LDA on r2SCAN+rVV10 geometries predicts that a shorted Al<sub>0.67</sub>Sc<sub>0.33</sub>N thin-film capacitor (wurtzite structure, (0001) orientation) with ZrB<sub>2</sub>(0001) electrodes terminated by boron (8 cation monolayers, alloy ordered with zigzag chains of the minor cation, misfit taken up by straining the AlB<sub>2</sub>-type ZrB<sub>2</sub>, atomically abrupt interfaces, no domain walls) (remark: not checked against measurements) has an out-of-plane electric field E<sub>film</sub> (negative if opposed to the polarization P) of 5.7 MV/cm.
PBEsol on r2SCAN+rVV10 geometries predicts that a parallel-plate capacitor of wurtzite-type Al<sub>0.67</sub>Sc<sub>0.33</sub>N(0001) with both Al(111) plates grounded (8 cation planes thick, ordered alloy with zigzag chains of the rarer cation, fcc Al strained to fit the film, abrupt single-domain model, with 1/3 F added for each outermost cation at its top interface, polarized away from the top interface) (remark: not checked against measurements; an electrode reconstructed) has an out-of-plane electric field E<sub>film</sub> (negative if opposed to the polarization P) of -3.7 MV/cm.
TASK on r2SCAN+rVV10 geometries gives a shorted capacitor of polar (Pca21) ZrO2 (111) between N-ended MoN(0001) electrodes (6 cation planes thick, NiAs-type MoN strained to fit the film, abrupt single-domain model, polarization counted from cubic fluorite) (remark: not checked against measurements; an electrode reconstructed; the film became distorted at an interface) an out-of-plane electric field E<sub>film</sub> (negative if opposed to the polarization P) of -2.3 MV/cm.
PBEsol on r2SCAN+rVV10 geometries predicts that a shorted capacitor of tetragonal (P4mm) BaTiO3 (001) between RuO2-ended SrRuO3(001) electrodes (17 cation planes thick, ending in BaO, cubic perovskite SrRuO3 strained to fit the film, abrupt single-domain model, with Sr in place of all the outermost cations at its top interface, polarized toward the top interface) (remark: not checked against measurements; sensitive to spin; a band edge may be pinned at the Fermi level) has an out-of-plane electric field E<sub>film</sub> (negative if opposed to the polarization P) of -2.0 MV/cm.